Simulation summary

With DFT-r2SCAN, we obtain for Mg₃Zn₅Ge₄ (space group P4̄3m, no. 215) (remark: doubtful: the cell and its end members may not have kept one structure) an E_mix (ref. Mg₂Ge and Zn₂Ge, both Fm3̄m) of -12.45 meV per atom.